Formula, Space group, Functional, Result
La2AuGaSe5, Cmc21, r²SCAN+rVV10, dNN(Ga–Se) 2.41 Å; dNN(Au–Se) 2.48 Å; dNN(La–Se) 3.01 Å
BaTm2NiO5, Immm, r²SCAN+U, dNN(Ni–O) 1.87 Å; dNN(Tm–O) 2.20 Å; dNN(Ba–O) 2.84 Å
BaVOF4, Pca21, r²SCAN+U, dNN(V–O) 1.71 Å; dNN(V–F) 1.86 Å; dNN(Ba–F) 2.66 Å
LaNi3, "R-3m, no. 166", DFT-r2SCAN, closest Ni–Ni contact distance 2.45 Å; dNN(La–Ni) 2.89 Å
Y2Rh4In3, Cmce, DFT-r2SCAN, dNN(Rh–In) 2.63 Å; dNN(Y–Rh) 2.81 Å
YbHf2Ir3, "P4/mmm, no. 123", DFT-r2SCAN, dNN(Hf–Ir) 2.73 Å; dNN(Yb–Ir) 3.07 Å
Li2NiSn3O8, "R-3m, no. 166", r²SCAN+U, dNN(Li–O) 2.03 Å; dNN(Sn–O) 2.07 Å; dNN(Ni–O) 2.10 Å
BaAg3In4, "P4/mmm, no. 123", DFT-r2SCAN, closest Ag–Ag contact distance 2.77 Å; dNN(Ag–In) 2.86 Å; dNN(Ba–Ag) 3.61 Å
Rb2AsCl3F2, "P-1, no. 2", r²SCAN+rVV10, dNN(As–F) 1.79 Å; dNN(As–Cl) 2.51 Å; dNN(Rb–F) 2.99 Å
Rb2Mg3F8, "C2/m, no. 12", DFT-r2SCAN, dNN(Mg–F) 1.97 Å; dNN(Rb–F) 2.68 Å
Fe2Co, "P2_1/m, no. 11", DFT-r2SCAN, dNN(Fe–Co) 2.43 Å
Na2FeOsO6, C2/m, r²SCAN+U, dNN(Os–O) 1.87 Å; dNN(Fe–O) 2.00 Å; dNN(Na–O) 2.32 Å
CuPt2RhO6, "Cmmm, no. 65", r²SCAN+U, dNN(Rh–O) 1.93 Å; dNN(Pt–O) 2.00 Å; dNN(Cu–O) 2.13 Å
MgIn4Sn, "P-6m2, no. 187", DFT-r2SCAN, dNN(Mg–In) 3.13 Å; closest In–In contact distance 3.30 Å; closest Sn–Sn contact distance 3.35 Å
FePt, "C2/m, no. 12", DFT-r2SCAN, dNN(Fe–Pt) 2.59 Å
Y2Ni15Ru2, "R-3m, no. 166", DFT-r2SCAN, closest Ni–Ni contact distance 2.38 Å; closest Ru–Ru contact distance 2.39 Å; dNN(Y–Ni) 2.92 Å
CaScSn, "Pnma, no. 62", DFT-r2SCAN, dNN(Sc–Sn) 2.99 Å; dNN(Ca–Sn) 3.32 Å
Tl2Mn2InSe6, C2/m, r²SCAN+rVV10, dNN(Mn–Se) 2.55 Å; dNN(In–Se) 2.75 Å; dNN(Tl–Se) 3.14 Å
Pd2Ga2Al, "P-3m1, no. 164", DFT-r2SCAN, dNN(Pd–Ga) 2.52 Å; dNN(Pd–Al) 2.57 Å
LaPuCd2As2O2, P4mm, DFT-r2SCAN, dNN(Pu–O) 2.35 Å; dNN(La–O) 2.42 Å; dNN(Cd–As) 2.74 Å
Au13Ge2, "P-1, no. 2", DFT-r2SCAN, dNN(Au–Ge) 2.53 Å; closest Au–Au contact distance 2.78 Å
Rb2TcCl5F, "I4mm, no. 107", r²SCAN+rVV10, dNN(Tc–F) 1.94 Å; dNN(Tc–Cl) 2.35 Å; dNN(Rb–Cl) 3.44 Å
BaCd11, "I4_1/amd, no. 141", DFT-r2SCAN, closest Cd–Cd contact distance 2.92 Å; dNN(Ba–Cd) 3.71 Å
Mg4HfAu5, "P4/mmm, no. 123", DFT-r2SCAN, dNN(Mg–Au) 2.83 Å; dNN(Hf–Au) 2.92 Å